Relaxed structures from a DFT study of Sc on Si's site next to Si on C's site in SiC (P63mc); 4H polytype

They can include metastable forms, forms that only their symmetry keeps from distorting, and reference structures, such as a clean host or a free molecule. Many lattices were held, and may come from another functional. Learned potentials proposed many of the starting structures, and made any amorphous part.

A supercell with the defect (47 C, 1 Sc and 48 Si atoms, charge +3), relaxed in r2SCAN:
96
Lattice="9.2337 5.3311 0 -9.2337 5.3311 0 0 5.3311 10.0772" pbc="T T T"
Si -3.083 5.336 0.003
Si 0.001 5.319 0.003
Sc 6.685 5.024 1.022
C -1.588 2.577 1.877
C 1.528 2.668 1.883
C -3.09 5.341 1.894
C -0.026 5.304 1.89
C -6.144 5.361 1.886
C 3.037 5.356 1.884
C -1.54 8.018 1.878
C 1.521 8.007 1.878
C 4.574 8.014 1.891
C -4.563 8.086 1.872
C -0.012 10.652 1.866
Si -0.002 1.761 2.524
Si -1.574 4.423 2.521
Si 1.516 4.437 2.518
Si -4.627 4.464 2.524
Si -6.155 7.148 2.515
Si -3.07 7.122 2.531
Si 0.002 7.094 2.508
Si 3.038 7.126 2.52
Si 1.55 9.779 2.506
Si 4.532 4.53 2.604
Si 6.045 7.129 2.609
Si -1.31 9.655 2.817
C -1.546 4.43 4.422
C 1.548 4.436 4.402
C -6.144 7.119 4.399
C -3.069 7.114 4.435
C -0.001 7.1 4.403
C 3.064 7.109 4.406
C -4.618 9.795 4.446
C 1.539 9.776 4.399
C 4.618 9.772 4.427
C 0.009 12.423 4.409
C 6.144 7.102 4.453
C -1.488 9.754 4.592
Si -3.082 5.329 5.016
Si 0.016 5.321 5.003
Si -7.687 7.999 5.028
Si -4.619 8.012 5.022
Si 1.533 8.001 5.03
Si 4.588 7.989 5.034
Si 7.711 7.978 5.019
Si 3.068 10.668 5.006
Si 3.063 5.345 5.05
Si -1.518 7.967 5.082
Si -3.074 10.661 5.077
Si 0.048 10.674 5.102
C 0.035 5.317 6.887
C -4.627 8.037 6.901
C -1.532 8.009 6.941
C 1.535 8.001 6.92
C 4.587 7.975 6.907
C -6.158 10.669 6.929
C -3.079 10.66 6.949
C 3.038 10.658 6.892
C -1.51 13.298 6.894
C 1.546 13.326 6.916
C 0.016 10.669 6.964
C 6.148 10.662 7.006
Si 1.557 6.23 7.548
Si -1.403 6.276 7.476
Si 6.159 8.732 7.456
Si 3.063 8.887 7.549
Si 4.462 11.641 7.462
Si 0.016 14.207 7.531
Si -6.173 8.908 7.556
Si -3.082 8.891 7.566
Si 0.015 8.896 7.57
Si -4.626 11.536 7.565
Si -1.531 11.53 7.564
Si 1.526 11.565 7.574
Si 6.104 10.684 8.91
C -1.514 6.212 9.365
C 1.546 6.224 9.445
C -6.15 8.89 9.45
C 3.073 8.89 9.443
C 6.168 8.861 9.353
C 4.586 11.567 9.398
C 0.018 14.205 9.422
C -3.083 8.886 9.455
C -0.008 8.875 9.46
C -1.538 11.542 9.456
C 1.542 11.548 9.462
C -4.615 11.564 9.457
Si 4.606 8.01 10.05
Si -9.187 10.635 10.032
Si -1.494 13.3 10.034
Si -4.615 8.012 10.075
Si -1.553 7.997 10.055
Si 1.534 7.996 10.075
Si -6.146 10.668 10.075
Si 3.067 10.651 10.074
Si 1.554 13.321 10.07

A supercell with the defect (47 C, 1 Sc and 48 Si atoms, charge +3), relaxed in HSE06:
96
Lattice="9.2337 5.3311 0 -9.2337 5.3311 0 0 5.3311 10.0772" pbc="T T T"
Si -3.083 5.336 0.004
Si 0.001 5.318 0.003
Sc 6.689 5.02 1.023
C -1.592 2.573 1.878
C 1.527 2.668 1.883
C -3.09 5.341 1.895
C -0.028 5.304 1.891
C -6.144 5.362 1.887
C 3.037 5.357 1.883
C -1.54 8.021 1.877
C 1.52 8.008 1.877
C 4.573 8.014 1.892
C -4.561 8.092 1.873
C -0.014 10.651 1.865
Si -0.003 1.76 2.523
Si -1.575 4.421 2.521
Si 1.516 4.438 2.517
Si -4.628 4.465 2.524
Si -3.07 7.124 2.531
Si 0 7.094 2.507
Si 3.037 7.127 2.519
Si -6.153 7.15 2.513
Si 1.55 9.78 2.505
Si 4.531 4.534 2.607
Si 6.041 7.128 2.612
Si -1.311 9.655 2.821
C -1.546 4.429 4.423
C 1.549 4.435 4.402
C -6.143 7.119 4.398
C -3.069 7.115 4.435
C -0.002 7.101 4.402
C 3.063 7.108 4.406
C -4.618 9.796 4.448
C 1.538 9.776 4.398
C 4.618 9.772 4.427
C 0.009 12.422 4.409
C 6.144 7.101 4.455
C -1.488 9.754 4.596
Si -3.082 5.329 5.017
Si 0.017 5.32 5.002
Si -7.686 7.998 5.027
Si -4.619 8.013 5.022
Si 1.533 8.001 5.029
Si 4.587 7.989 5.033
Si 7.711 7.978 5.018
Si 3.067 10.668 5.004
Si 3.063 5.345 5.051
Si -1.518 7.967 5.083
Si -3.074 10.661 5.079
Si 0.049 10.674 5.103
C 0.037 5.316 6.886
C -4.626 8.038 6.901
C -1.532 8.009 6.942
C 1.534 8.001 6.919
C 4.586 7.974 6.907
C -6.158 10.669 6.93
C 3.038 10.657 6.891
C -1.509 13.297 6.894
C 1.547 13.326 6.916
C -3.079 10.66 6.951
C 0.016 10.668 6.966
C 6.148 10.662 7.007
Si 1.558 6.231 7.548
Si -1.401 6.275 7.474
Si 6.159 8.73 7.454
Si 3.063 8.887 7.549
Si 4.461 11.641 7.461
Si 0.017 14.206 7.53
Si -6.173 8.908 7.556
Si -3.082 8.89 7.567
Si 0.016 8.896 7.571
Si -4.626 11.536 7.566
Si -1.531 11.53 7.565
Si 1.527 11.565 7.574
Si 6.106 10.683 8.908
C -1.516 6.209 9.365
C 1.546 6.224 9.444
C -6.15 8.89 9.45
C 3.074 8.891 9.442
C 6.17 8.864 9.352
C 4.59 11.565 9.398
C 0.019 14.205 9.421
C -3.083 8.885 9.456
C -0.008 8.874 9.46
C -1.538 11.542 9.457
C 1.543 11.548 9.462
C -4.614 11.566 9.458
Si 4.607 8.011 10.049
Si -9.187 10.634 10.031
Si -1.493 13.301 10.033
Si -4.614 8.011 10.075
Si -1.554 7.995 10.055
Si 1.535 7.996 10.075
Si -6.146 10.669 10.075
Si 3.068 10.651 10.073
Si 1.555 13.322 10.07

A supercell with the defect (47 C, 1 Sc and 48 Si atoms, charge +3), relaxed in PBEsol:
96
Lattice="9.2337 5.3311 0 -9.2337 5.3311 0 0 5.3311 10.0772" pbc="T T T"
Si -4.614 2.679 0.001
Si -3.083 5.336 0.005
Si 0.001 5.318 0.004
Sc 6.701 5.014 1.016
C -1.592 2.573 1.879
C 1.527 2.668 1.883
C -3.091 5.341 1.895
C -0.029 5.305 1.892
C -6.146 5.362 1.887
C 3.039 5.356 1.884
C -1.545 8.029 1.875
C 1.518 8.009 1.877
C 4.574 8.011 1.893
C -4.561 8.091 1.873
C -0.023 10.652 1.862
Si -0.003 1.762 2.522
Si -1.577 4.418 2.521
Si 1.518 4.438 2.518
Si -4.628 4.462 2.526
Si -3.071 7.124 2.531
Si -0.004 7.098 2.506
Si 3.036 7.126 2.52
Si -6.151 7.153 2.513
Si 1.544 9.782 2.504
Si 4.547 4.539 2.6
Si 6.046 7.112 2.605
Si -1.307 9.655 2.832
C -1.545 4.428 4.422
C 1.551 4.435 4.401
C -6.142 7.119 4.398
C -3.068 7.114 4.434
C -0.002 7.101 4.4
C 3.062 7.108 4.405
C -4.615 9.798 4.445
C 1.538 9.776 4.397
C 4.619 9.771 4.427
C 0.011 12.421 4.408
C 6.145 7.099 4.453
C -1.488 9.755 4.609
Si -3.081 5.328 5.018
Si 0.017 5.32 4.999
Si 3.065 5.345 5.049
Si -7.685 7.998 5.027
Si -4.617 8.014 5.02
Si 1.532 8.001 5.029
Si 4.587 7.987 5.031
Si 7.712 7.976 5.015
Si 3.068 10.667 5.002
Si -1.518 7.964 5.085
Si -3.074 10.662 5.083
Si 0.052 10.676 5.107
C 0.038 5.315 6.883
C -4.626 8.041 6.9
C -1.534 8.011 6.945
C 1.533 8.001 6.918
C 4.583 7.973 6.906
C -6.158 10.669 6.929
C 3.035 10.655 6.89
C -1.507 13.296 6.892
C 1.548 13.325 6.915
C -3.08 10.661 6.955
C 0.017 10.67 6.969
C 6.147 10.662 7
Si 1.556 6.231 7.548
Si -1.402 6.274 7.472
Si 6.159 8.731 7.451
Si 3.063 8.887 7.549
Si 4.461 11.641 7.458
Si 0.017 14.206 7.529
Si -6.173 8.908 7.557
Si -3.082 8.891 7.57
Si 0.015 8.896 7.572
Si -4.627 11.537 7.568
Si -1.532 11.531 7.568
Si 1.528 11.566 7.577
Si 6.104 10.684 8.908
C -1.516 6.209 9.368
C 1.546 6.225 9.444
C 3.074 8.89 9.442
C 6.17 8.863 9.354
C 4.587 11.566 9.402
C 0.019 14.204 9.419
C -6.149 8.89 9.45
C -3.083 8.885 9.459
C -0.008 8.874 9.461
C -1.539 11.542 9.459
C 1.543 11.548 9.464
C -4.615 11.565 9.46
Si -9.189 10.634 10.03
Si -1.494 13.303 10.033
Si -1.553 7.994 10.056
Si 1.535 7.996 10.075
Si 4.609 8.011 10.05
Si -6.147 10.668 10.075
Si 3.069 10.65 10.076
Si 1.555 13.322 10.07

A supercell with the defect (47 C, 1 Sc and 48 Si atoms, charge +3), relaxed in RPBE:
96
Lattice="9.2337 5.3311 0 -9.2337 5.3311 0 0 5.3311 10.0772" pbc="T T T"
Si -4.614 2.679 0
Si -3.083 5.336 0.005
Si 0.001 5.318 0.004
Sc 6.688 5.021 1.022
C -1.594 2.57 1.879
C 1.528 2.668 1.883
C -3.091 5.342 1.895
C -0.029 5.303 1.892
C -6.145 5.363 1.888
C 3.039 5.357 1.884
C -1.543 8.025 1.875
C 1.519 8.009 1.877
C 4.574 8.011 1.892
C -4.559 8.095 1.873
C -0.019 10.653 1.863
Si -0.003 1.761 2.523
Si -1.577 4.417 2.521
Si 1.518 4.438 2.518
Si -4.627 4.463 2.525
Si -3.071 7.125 2.531
Si -0.003 7.097 2.506
Si 3.036 7.127 2.52
Si -6.15 7.154 2.513
Si 1.546 9.782 2.505
Si 4.547 4.544 2.604
Si 6.042 7.11 2.61
Si -1.307 9.655 2.83
C -1.545 4.428 4.421
C 1.551 4.435 4.401
C -6.142 7.119 4.397
C -3.068 7.114 4.434
C -0.002 7.1 4.4
C 3.062 7.108 4.405
C -4.615 9.798 4.448
C 1.538 9.775 4.397
C 4.619 9.771 4.426
C 0.011 12.422 4.408
C 6.145 7.099 4.455
C -1.489 9.756 4.608
Si -3.081 5.328 5.016
Si 0.017 5.32 4.999
Si -7.685 7.998 5.027
Si -4.617 8.013 5.02
Si 1.532 8.001 5.029
Si 4.587 7.988 5.031
Si 7.712 7.977 5.016
Si 3.069 10.668 5.002
Si 3.064 5.345 5.05
Si -1.518 7.964 5.084
Si -3.074 10.661 5.082
Si 0.052 10.676 5.106
C 0.039 5.314 6.883
C -4.625 8.041 6.9
C -1.534 8.011 6.944
C 1.533 8.001 6.919
C 4.583 7.973 6.906
C -6.158 10.669 6.93
C 3.035 10.655 6.889
C -1.506 13.296 6.892
C 1.548 13.325 6.915
C -3.08 10.661 6.955
C 0.017 10.669 6.969
C 6.147 10.661 6.997
Si 6.159 8.73 7.45
Si 1.556 6.231 7.548
Si -1.402 6.274 7.471
Si 3.063 8.887 7.549
Si 4.46 11.641 7.458
Si 0.017 14.206 7.53
Si -6.172 8.908 7.557
Si -3.082 8.891 7.57
Si 0.015 8.896 7.572
Si -4.626 11.537 7.568
Si -1.531 11.531 7.568
Si 1.528 11.566 7.577
Si 6.104 10.684 8.905
C -1.514 6.211 9.366
C 1.546 6.225 9.444
C 3.074 8.89 9.442
C 6.169 8.86 9.352
C 4.587 11.566 9.402
C 0.019 14.204 9.419
C -6.149 8.89 9.45
C -3.083 8.885 9.458
C -0.009 8.874 9.461
C -1.539 11.541 9.459
C 1.543 11.548 9.464
C -4.615 11.565 9.46
Si -9.189 10.634 10.03
Si -1.494 13.303 10.033
Si -1.553 7.994 10.056
Si 1.535 7.996 10.075
Si 4.608 8.011 10.05
Si -6.147 10.669 10.075
Si 3.069 10.65 10.075
Si 1.555 13.322 10.07
